r2SCAN+rVV10 run on BiAuSeS (R3m, rhombohedral) finished: volume per atom = 29.8 Å³ per atom
r²SCAN run on Ca3AgAu6Ge4 (Imm2, orthorhombic) finished: formation energy from the elements = -0.51 eV per atom
r2SCAN+rVV10 run on C13H14BrNO3 (C2, monoclinic) finished: carbon 2p occupation number per atom = 2.7, occupied C 2p band center relative to the valence band maximum = -4.61 eV, hydrogen 1s occupation number per atom = 0.7, occupied H 1s band center relative to the valence band maximum = -5.09 eV, oxygen 2p occupation number per atom = 4.5, occupied O 2p band center relative to the valence band maximum = -3.41 eV
r²SCAN run on YCo2Sb2 (P4/nmm) finished: unscreened free-electron (Drude) plasma energy = 4.04 eV, minimum Drude plasma frequency over polarization directions = 3.27 eV, lowest-energy plasmon = 16.90 eV, opaque-surface solar absorptance α_sol = 50 %, light transmittance τv of a 10 nm layer = 34 %, width of the hyperbolic region = 0.00 eV
r2SCAN+rVV10 run on La8P3Se5 (R-3m, rhombohedral) finished: elastic tensor component C11 = 130 GPa, elastic tensor component C12 = 39.9 GPa, elastic tensor component C13 = 58.1 GPa, elastic tensor component C33 = 110 GPa, elastic tensor component C44 = 62.0 GPa, elastic tensor component C14 = -25.4 GPa
r²SCAN run on FeNiIr4Ga2 (P4/mmm, tetragonal) finished: magnetic moment per atom = 0.81 μB per atom
r²SCAN run on Eu(SCN)2 (C2/c, monoclinic) finished: magnetic polarization J = 0.63 T
r²SCAN run on Ti2FePdCu2Al2 (P-4m2, tetragonal) finished: plasma frequency ωp = 3.56 eV, vF,rms = 3.32 ×10⁵ m/s, λ × ρ0 = 14.0 ×10⁻¹⁶ Ω m², lowest free-carrier plasma energy = 3.51 eV, largest principal plasma frequency = 3.58 eV, resistivity–mean free path product along the best axis = 13.8 ×10⁻¹⁶ Ω m²